Simulation summary

At the ωB97M-V//r2SCAN+rVV10 level, the reaction OH* + Si(OH)(OtBu)3 → C12H27O4Si* + H2O (Si(OH)(OtBu)3 = tris(tert-butoxy)(hydroxy)silane) on methylated amorphous SiO2 (a model of SiOCH), with 2.8 Si-CH3 and 1.4 OH per nm² (1.45 nm² cell) (remark: r2SCAN+rVV10 missed its lab check on barriers; one patch of a glass that a learned potential made; the slab may have a lower form) shows a reaction barrier from the adsorbed state of 1.52 eV and a TS energy relative to separated reactants of 0.38 eV.
According to RPBE//r2SCAN+rVV10, the reaction SiH2CH3* + H* → SiH2* + CH4(g) (elimination from an adsorbed fragment; the group's CH3 leaves with the other site's H) at two bonded surface atoms (Si-SiH2CH3 and Si-H) on (110)-oriented Si with an otherwise H-saturated surface (slab area 1.25 nm² per cell) (remark: not checked against measurements) has an energy barrier of 2.74 eV.
At the r2SCAN+rVV10 level, the reaction O-H* + Hf(NEtMe)4 → O-Hf(NEtMe)3* + HNEtMe (first ligand exchange) on hydroxylated (0001) slab of hexagonal La2O3 bearing 10.0 OH per square nanometer of surface (periodic surface cell, 1.20 nm²) (remark: this method missed its lab check on barriers; crowded by its periodic images) shows an energy barrier measured from the adsorbed state of 0.28 eV, a transition state energy with respect to the isolated reactants of -1.69 eV and an E_a,rev (from adsorbed products) of 1.11 eV.
According to HSE06-D3(BJ)//r2SCAN+rVV10, the ligand transfer F* + Ga(NMe2)3 → NMe2* + GaF(NMe2)2, which hands NMe2 to a top Hf atom (originally bonded to 5 F and 1 O) on amorphous HfO2 with 6.7 F per nm² (1.19 nm² cell) (remark: r2SCAN+rVV10 missed its lab check on barriers; a higher saddle may lie on the way; a lower path may exist; one patch of a glass that a learned potential made; the surface is metastable, as it has a lower form) has an energy barrier from the adsorbed state of 1.93 eV, a TS energy relative to separated reactants of -0.51 eV and a reverse activation barrier relative to the adsorbed products of 0.58 eV.
At the RPBE//r2SCAN+rVV10 level, the etch step (*N)2(*NH)SiF + HF(g) + H2O(g) → (*N)2SiF2···*NH2 + H2O(g) (HF adding across the Si-N back bond (to *NH), with H2O as the proton's relay) on β-Si3N4(0001) with 6.0 F and 6.0 NH per nm² (1.50 nm² cell) (remark: r2SCAN+rVV10 missed its lab check on barriers) shows an activation energy E_a with respect to the adsorbed reactant state of 1.93 eV, a barrier height relative to the separated reactants of 1.59 eV and an E_a,rev (from adsorbed products) of 0.62 eV.
At the RPBE//r2SCAN+rVV10 level, the reaction HfCp2Cl2 → Hf(C5H5)Cl2* + C5H5* (HfCp2Cl2 = dichlorobis(cyclopentadienyl)hafnium) on clean TiN(100) surface (simulation cell cross-section 1.16 nm²) (remark: r2SCAN+rVV10 missed its lab check on barriers; the path was followed in a higher electronic state) shows a reaction barrier from the adsorbed state of 1.62 eV and a TS energy relative to separated reactants of 1.84 eV.
According to HSE06-D3(BJ)//r2SCAN+rVV10, the reaction Ge (second layer) + Si (top layer) → Ge (top layer) + Si (second layer) (direct exchange between the top two layers; the two bonded atoms swap places directly, with no adatom or vacancy to help) on H-covered Si(001)-2×1 (2.36 nm² cell) (remark: not checked against measurements; a bare dimer is flat rather than buckled in some state; a higher saddle may lie on the way) has a reaction barrier of 3.71 eV and an E_a,rev of 3.61 eV.